| Compound | Space group | Case | Theory | Atomic volume [Å^3/atom] |
|---|---|---|---|---|
| SnPbSb2O4ICl | Cm | superlattice period 2 + 2 | PBEsol | 20 |
| Ni3Au | C2/m | - | PBEsol | 12 |
| FePd2Cu | P4/mmm | - | MACE-MPA-0 (machine-learned potential) | 14 |
| Cu3Ni3Sn2 | P-3m1 | superlattice period 2 + 2 | PET-OMat-S (machine-learned potential) | 14 |
| LaLuK2F8 | P4/mmm | superlattice period 1 + 1 | PBEsol | 16 |
| KBiSTe | P21/m | - | PBEsol | 31 |
| La2AgPb | Fm-3m | - | PET-MAD-S 1.6 (machine-learned potential) | 30 |
| NaLiTa2O6 | R3 | superlattice period 2 + 2 | PBEsol | 11 |